Calculated properties

Nb3Co2Si (Fd-3m) was studied in PBEsol+DMFT at 600 K with a fixed double counting, paramagnetic, where its gap in the paramagnetic DMFT spectral function equals 0.0 eV, its effective mass enhancement from dynamical mean-field theory equals 1.28, its DMFT Sommerfeld coefficient Cel/T per formula unit equals 22.6 mJ/(mol K²), its instantaneous on-site magnetic moment m_inst (DMFT) equals 1.74 μ_B and its long-time μ_loc (DMFT) equals 0.22 μ_B.
Within PBEsol+DMFT at 600 K with U = 10 eV, paramagnetic, orthorhombic Ba2Mn2O5 (Imma) (u: 10.0, double counting: following, bands: pbesol, kelvin: 600) is found to have a gap in the paramagnetic DMFT spectral function of 0.0 eV, a largest persistent on-site moment along one axis in the paramagnetic DMFT solution of 3.99 μ_B and a maximum instantaneous local moment along a single axis (DMFT) of 4.12 μ_B.
orthorhombic Ru3Al2Si (Cmmm) was studied in PBEsol+DMFT at 600 K with a fixed double counting, paramagnetic, where its gap in the paramagnetic DMFT spectral function equals 0.0 eV, its effective mass enhancement from dynamical mean-field theory equals 1.15, its DMFT Sommerfeld coefficient Cel/T per formula unit equals 9.2 mJ/(mol K²), its instantaneous on-site magnetic moment m_inst (DMFT) equals 1.402 μ_B and its long-time μ_loc (DMFT) equals 0.10 μ_B.
Within PBEsol+DMFT at 600 K with a fixed double counting, paramagnetic, monoclinic Ba2RhGe (P21/m) (double counting: fixed, bands: pbesol, kelvin: 600) is found to have a gap in the paramagnetic DMFT spectral function of 0.0 eV, an effective mass enhancement from dynamical mean-field theory of 1.06, a DMFT Sommerfeld coefficient Cel/T per formula unit of 6.0 mJ/(mol K²), a long-time μ_loc (DMFT) of 0.10 μ_B and an instantaneous on-site magnetic moment m_inst (DMFT) of 1.042 μ_B.
rhombohedral Mn3FeSi4 (R3) (double counting: fixed, bands: r2scan, kelvin: 600) was studied in r2SCAN+DMFT at 600 K with a fixed double counting, paramagnetic, where its gap in the paramagnetic DMFT spectral function equals 0.0 eV, its largest persistent on-site moment along one axis in the paramagnetic DMFT solution equals 0.53 μ_B and its maximum instantaneous local moment along a single axis (DMFT) equals 1.89 μ_B.
Within PBEsol+DMFT at 300 K with a fixed double counting, paramagnetic, tetragonal Mn2Fe5Al (P4/mmm) (double counting: fixed, bands: pbesol, kelvin: 300) is found to have a gap in the paramagnetic DMFT spectral function of 0.0 eV, a largest persistent on-site moment along one axis in the paramagnetic DMFT solution of 2.82 μ_B and a maximum instantaneous local moment along a single axis (DMFT) of 3.17 μ_B.
Within PBEsol+DMFT at 600 K with a fixed double counting, paramagnetic, orthorhombic LaRhAl (Pnma) is found to have a gap in the paramagnetic DMFT spectral function of 0.0 eV, an effective mass enhancement from dynamical mean-field theory of 1.03, a DMFT Sommerfeld coefficient Cel/T per formula unit of 4.2 mJ/(mol K²), a maximum instantaneous local moment along a single axis (DMFT) of 1.18 μ_B and a largest persistent on-site moment along one axis in the paramagnetic DMFT solution of 0.00 μ_B.
Within PBEsol+DMFT at 600 K with a fixed double counting, paramagnetic, Ca4Ni3C5 (C2/m) is found to have a gap in the paramagnetic DMFT spectral function of 0.0 eV, an effective mass enhancement from dynamical mean-field theory of 1.15, a DMFT Sommerfeld coefficient Cel/T per formula unit of 7.2 mJ/(mol K²), an instantaneous on-site magnetic moment m_inst (DMFT) of 1.023 μ_B and a long-time μ_loc (DMFT) of 0.07 μ_B.
tetragonal MgTi2O4 (double counting: fixed, bands: r2scan, kelvin: 600) was studied in r2SCAN+DMFT at 600 K with a fixed double counting, paramagnetic, where its gap in the paramagnetic DMFT spectral function equals 0.0 eV, its long-time μ_loc (DMFT) equals 0.43 μ_B and its instantaneous on-site magnetic moment m_inst (DMFT) equals 1.349 μ_B.
Within PBEsol+DMFT at 600 K with a fixed double counting, paramagnetic, orthorhombic NbNiB2 (Pnma) is found to have a gap in the paramagnetic DMFT spectral function of 0.0 eV, an effective mass enhancement from dynamical mean-field theory of 1.18, a DMFT Sommerfeld coefficient Cel/T per formula unit of 2.7 mJ/(mol K²), a maximum instantaneous local moment along a single axis (DMFT) of 1.68 μ_B and a largest persistent on-site moment along one axis in the paramagnetic DMFT solution of 0.08 μ_B.
orthorhombic FeCoB2 (Pmn21) (double counting: fixed, bands: r2scan, kelvin: 600) was studied in r2SCAN+DMFT at 600 K with a fixed double counting, paramagnetic, where its gap in the paramagnetic DMFT spectral function equals 0.0 eV, its long-time μ_loc (DMFT) equals 0.75 μ_B and its instantaneous on-site magnetic moment m_inst (DMFT) equals 1.837 μ_B.
tetragonal Fe14GaSi (P4/mmm) was studied in PBEsol+DMFT at 600 K with a fixed double counting, paramagnetic, where its gap in the paramagnetic DMFT spectral function equals 0.0 eV, its effective mass enhancement from dynamical mean-field theory equals 3.88, its DMFT Sommerfeld coefficient Cel/T per formula unit equals 353.6 mJ/(mol K²), its maximum instantaneous local moment along a single axis (DMFT) equals 2.39 μ_B and its largest persistent on-site moment along one axis in the paramagnetic DMFT solution equals 1.80 μ_B.
Within PBEsol+DMFT at 600 K with a fixed double counting, paramagnetic, rhombohedral VNiRh2 (R-3m) is found to have a gap in the paramagnetic DMFT spectral function of 0.0 eV, an effective mass enhancement from dynamical mean-field theory of 1.43, a DMFT Sommerfeld coefficient Cel/T per formula unit of 11.2 mJ/(mol K²), a maximum instantaneous local moment along a single axis (DMFT) of 1.88 μ_B and a largest persistent on-site moment along one axis in the paramagnetic DMFT solution of 0.20 μ_B.
Within r2SCAN+DMFT at 600 K with a fixed double counting, paramagnetic, Y-124 (Ba2YCu4O8) is found to have a gap in the paramagnetic DMFT spectral function of 0.0 eV and an instantaneous on-site magnetic moment m_inst (DMFT) of 0.838 μ_B.
orthorhombic MnFe2B4 (Immm) was studied in r2SCAN+DMFT at 600 K with a fixed double counting, paramagnetic, where its gap in the paramagnetic DMFT spectral function equals 0.0 eV, its maximum instantaneous local moment along a single axis (DMFT) equals 2.14 μ_B and its largest persistent on-site moment along one axis in the paramagnetic DMFT solution equals 1.07 μ_B.
Within PBEsol+DMFT at 600 K with a fixed double counting, paramagnetic, orthorhombic Y2Co2Al (Immm) is found to have a gap in the paramagnetic DMFT spectral function of 0.0 eV, an effective mass enhancement from dynamical mean-field theory of 1.47, a DMFT Sommerfeld coefficient Cel/T per formula unit of 19.2 mJ/(mol K²), a maximum instantaneous local moment along a single axis (DMFT) of 1.47 μ_B and a largest persistent on-site moment along one axis in the paramagnetic DMFT solution of 0.38 μ_B.
orthorhombic Ti2NbB4 (Immm) was studied in r2SCAN+DMFT at 600 K with a fixed double counting, paramagnetic, where its gap in the paramagnetic DMFT spectral function equals 0.0 eV, its effective mass enhancement from dynamical mean-field theory equals 1.11, its DMFT Sommerfeld coefficient Cel/T per formula unit equals 5.2 mJ/(mol K²), its maximum instantaneous local moment along a single axis (DMFT) equals 1.67 μ_B and its largest persistent on-site moment along one axis in the paramagnetic DMFT solution equals 0.07 μ_B.
Within r2SCAN+DMFT at 600 K with a fixed double counting, paramagnetic, hexagonal TmNi2Al3 (P6/mmm) (remark: 4f levels left out; 4f moments left out) is found to have a gap in the paramagnetic DMFT spectral function of 0.0 eV, an effective mass enhancement from dynamical mean-field theory of 1.10, a DMFT Sommerfeld coefficient Cel/T per formula unit of 5.2 mJ/(mol K²), a maximum instantaneous local moment along a single axis (DMFT) of 0.93 μ_B and a largest persistent on-site moment along one axis in the paramagnetic DMFT solution of 0.00 μ_B.
Within r2SCAN+DMFT at 600 K with no U on the anions, paramagnetic, orthorhombic SmVO3 (Pnma) (double counting: following, kelvin: 600) (remark: 4f levels left out; 4f moments left out) is found to have a gap in the paramagnetic DMFT spectral function of 0.0 eV, a largest persistent on-site moment along one axis in the paramagnetic DMFT solution of 1.84 μ_B and a maximum instantaneous local moment along a single axis (DMFT) of 2.14 μ_B.
cubic Ti2TaSn (Fm-3m) (double counting: fixed, bands: r2scan, kelvin: 600) was studied in r2SCAN+DMFT at 600 K with a fixed double counting, paramagnetic, where its gap in the paramagnetic DMFT spectral function equals 0.0 eV, its effective mass enhancement from dynamical mean-field theory equals 1.13, its DMFT Sommerfeld coefficient Cel/T per formula unit equals 8.4 mJ/(mol K²), its long-time μ_loc (DMFT) equals 0.08 μ_B and its instantaneous on-site magnetic moment m_inst (DMFT) equals 1.613 μ_B.
tetragonal Sr2RuNbO6 (I4/m) (u: 3.0, j: 0.62, double counting: following, bands: pbesol, kelvin: 600) was studied in PBEsol+DMFT at 600 K with U = 3 eV and J = 0.62 eV, paramagnetic, where its gap in the paramagnetic DMFT spectral function equals 0.0 eV, its effective mass enhancement from dynamical mean-field theory equals 2.08, its DMFT Sommerfeld coefficient Cel/T per formula unit equals 34.7 mJ/(mol K²), its largest persistent on-site moment along one axis in the paramagnetic DMFT solution equals 0.75 μ_B and its maximum instantaneous local moment along a single axis (DMFT) equals 1.43 μ_B.
Rh2Al5 (P63/mmc) was studied in PBEsol+DMFT at 600 K with a fixed double counting, paramagnetic, where its gap in the paramagnetic DMFT spectral function equals 0.0 eV, its effective mass enhancement from dynamical mean-field theory equals 1.03, its DMFT Sommerfeld coefficient Cel/T per formula unit equals 1.5 mJ/(mol K²), its maximum instantaneous local moment along a single axis (DMFT) equals 1.12 μ_B and its largest persistent on-site moment along one axis in the paramagnetic DMFT solution equals 0.00 μ_B.
Within r2SCAN+DMFT at 600 K with a fixed double counting, paramagnetic, V2RuN (P63/mmc) is found to have a gap in the paramagnetic DMFT spectral function of 0.0 eV, an effective mass enhancement from dynamical mean-field theory of 1.21, a DMFT Sommerfeld coefficient Cel/T per formula unit of 6.3 mJ/(mol K²), a maximum instantaneous local moment along a single axis (DMFT) of 1.77 μ_B and a largest persistent on-site moment along one axis in the paramagnetic DMFT solution of 0.13 μ_B.
Within PBEsol+DMFT at 600 K with a fixed double counting, paramagnetic, tetragonal MnFe3Al4 (I4/mmm) (double counting: fixed, bands: pbesol, kelvin: 600) is found to have a gap in the paramagnetic DMFT spectral function of 0.0 eV, a largest persistent on-site moment along one axis in the paramagnetic DMFT solution of 2.39 μ_B and a maximum instantaneous local moment along a single axis (DMFT) of 2.81 μ_B.